Computed values

Q: What does DFT (r2SCAN) give for Hf3CN2 (Immm)?
A: The lattice constant a is 3.229 Å, the lattice constant b is 4.556 Å, the lattice constant c is 9.703 Å, the density is 13.39 g/cm³, the mean distance to the nearest neighbour is 2.270 Å and the shortest distance between two atoms is 2.261 Å.

Q: What does DFT (r2SCAN) give for B(Si) (site 1 of 2) in GeSi3O8 (C2) (substituted fraction x = 1/6)?
A: The lattice constant a is 6.922 Å, the lattice constant b is 6.949 Å, the lattice constant c is 6.751 Å, the mean distance from the doped site to its 4 nearest neighbours is 1.453 Å and the change in volume per atom is -5.817 %.

Q: What does DFT (PBEsol) give for Si(As) in β-Mg3As2 (P-3m1) (substituted fraction x = 1/12)?
A: The lattice constant a is 4.277 Å, the lattice constant c is 6.636 Å, the mean distance from the doped site to its 7 nearest neighbours is 2.717 Å and the change in volume per atom is 0.063 %.

Q: What does DFT (PBE) give for Bi(Sn) in SnSi4C5 (P3m1) (substituted fraction x = 1/4)?
A: The lattice constant a is 3.198 Å, the lattice constant c is 13.32 Å, the mean distance from the doped site to its 4 nearest neighbours is 2.249 Å and the change in volume per atom is 1.269 %.

Q: What does DFT (PBEsol) give for TaNbN (P4/nmm)?
A: The lattice constant a is 3.120 Å, the lattice constant c is 7.917 Å, the density is 12.41 g/cm³, the mean distance to the nearest neighbour is 2.199 Å and the shortest distance between two atoms is 2.194 Å.

Task: estimate the DFT (r2SCAN) result for Si(Sb) in In4PAs2Sb (R3m) (substituted fraction x = 1/4).
Answer: lattice constant a 4.321 Å, lattice constant c 42.83 Å, mean distance from the doped site to its 4 nearest neighbours 2.574 Å and change in volume per atom -1.922 %

Task: estimate the DFT (PBEsol) result for Al substituting for Sn in SnGe (F-43m) (25% Al).
Answer: lattice constant a 6.017 Å, mean distance from the doped site to its 4 nearest neighbours 2.506 Å and change in volume per atom -4.438 %

Q: What does DFT (r2SCAN) give for In substituting for Cd in CdHgSeTe (P3m1) (1 in 9)?
A: The lattice constant a is 4.529 Å, the lattice constant c is 7.346 Å, the mean distance from the doped site to its 4 nearest neighbours is 2.759 Å and the change in volume per atom is 0.790 %.

Task: estimate the DFT (PBE) result for Hf(Ta) in LuTaO4 (P2/c) (substituted fraction x = 1/4).
Answer: lattice constant a 5.034 Å, lattice constant b 5.767 Å, lattice constant c 5.283 Å, mean distance from the doped site to its 6 nearest neighbours 2.097 Å and change in volume per atom 1.482 %

Q: What does DFT (r2SCAN) give for Sb(Pb) in cubic PbF2 (substituted fraction x = 1/8)?
A: The lattice constant a is 5.967 Å, the mean distance from the doped site to its 8 nearest neighbours is 2.750 Å and the change in volume per atom is 2.455 %.

Q: What does DFT (PBEsol) give for Al8C3N4 (R-3m)?
A: The lattice constant a is 3.216 Å and the lattice constant c is 55.46 Å.
Measurements on it find a = 3.211 Å.

Q: What does DFT (PBE) give for Ti2N2O (Cmc21)?
A: The lattice constant a is 10.09 Å, the lattice constant b is 6.051 Å, the lattice constant c is 5.463 Å, the density is 2.784 g/cm³, the mean distance to the nearest neighbour is 1.857 Å and the shortest distance between two atoms is 1.824 Å.

Q: What does DFT-LDA give for LiAg7 (Fm-3m)?
A: The lattice constant a is 7.963 Å.

Q: What does PBE+D3(BJ) give for Sn(Bi) in demicheleite-(Br) (BiSBr) (substituted fraction x = 1/8)?
A: The lattice constant a is 8.206 Å, the lattice constant b is 4.043 Å, the lattice constant c is 9.687 Å, the mean distance from the doped site to its 5 nearest neighbours is 2.747 Å and the change in volume per atom is -0.086 %.

Task: estimate the DFT (r2SCAN) result for tetragonal YOF.
Answer: lattice constant a 3.834 Å, lattice constant c 5.449 Å, density 5.138 g/cm³, mean distance to the nearest neighbour 2.317 Å and shortest distance between two atoms 2.236 Å
In experiments on it, a = 3.91, c = 5.431 Å (tetragonal, single crystal). In experiments on YOF (phase not stated), the density is 5.18 g/cm³.

Task: estimate the DFT (PBEsol) result for CdZnSSe (P3m1).
Answer: lattice constant a 4.040 Å, lattice constant c 6.637 Å, density 5.112 g/cm³, mean distance to the nearest neighbour 2.400 Å and shortest distance between two atoms 2.317 Å

Q: What does DFT (PBEsol) give for Sb(Si) (3-fold site) in Si2CGe (R3m) (doped with 7.14% antimony)?
A: The lattice constant a is 3.508 Å, the lattice constant c is 17.61 Å, the mean distance from the doped site to its 3 nearest neighbours is 2.504 Å and the change in volume per atom is 6.690 %.

Q: What does PBE+D3(BJ) give for S(Te) (site 4 of 4) in Ni11Ge2Te4 (P4mm) (doped with 12.5% sulfur)?
A: The lattice constant a is 3.653 Å, the lattice constant c is 18.59 Å, the mean distance from the doped site to its 4 nearest neighbours is 2.202 Å and the change in volume per atom is -1.612 %.

Q: What does DFT (PBE) give for hcp Pt (P63/mmc)?
A: The lattice constant a is 2.760 Å, the lattice constant c is 4.768 Å, the density is 20.59 g/cm³, the mean distance to the nearest neighbour is 2.760 Å and the shortest distance between two atoms is 2.760 Å.
Measurements on Pt (cubic, Fm-3m) find a density of 21.4 g/cm³.

Task: estimate the DFT (r2SCAN) result for Te(I) (next to 6 Na) in KNa3I4 (Pm-3m) (substituted fraction x = 1/16).
Answer: lattice constant a 6.650 Å, mean distance from the doped site to its 6 nearest neighbours 3.345 Å and change in volume per atom 0.351 %

Task: estimate the DFT (PBE) result for rocksalt SnP (Fm-3m).
Answer: lattice constant a 5.589 Å, density 5.695 g/cm³, mean distance to the nearest neighbour 2.795 Å and shortest distance between two atoms 2.795 Å
Measurements on SnP (Fm-3m) find a = 5.536 Å (NaCl type, high-pressure phase quenched to ambient, powder X-ray diffraction) and a density of 5.86 g/cm³ (NaCl type, high-pressure phase quenched to ambient, powder X-ray diffraction).

Task: estimate the r²SCAN+D3(BJ) result for BiSbTe3 (R3m).
Answer: lattice constant a 4.337 Å, lattice constant c 31.13 Å, density 7.010 g/cm³, mean distance to the nearest neighbour 3.059 Å and mean spacing of the layers 10.38 Å

Task: estimate the DFT (PBE) result for As substituting for Si (next to 2 Ni, 1 Pd and 4 Pt) in Pt3Pd2Ni3Si4 (Pm) (1 in 8).
Answer: lattice constant a 6.485 Å, lattice constant b 3.524 Å, lattice constant c 7.230 Å, mean distance from the doped site to its 7 nearest neighbours 2.498 Å and change in volume per atom 1.680 %

Task: estimate the rev-vdW-DF2 result for As(S) in Ge2SSe (Pmn21) (doped with 25% arsenic).
Answer: lattice constant a 3.741 Å, lattice constant b 10.58 Å, lattice constant c 4.500 Å, mean distance from the doped site to its 3 nearest neighbours 2.568 Å and change in volume per atom -0.074 %